DFT (PBEsol) run on Co2CaGe2 [I4/mmm] finished: mean atomic volume = 15.6 A^3/atom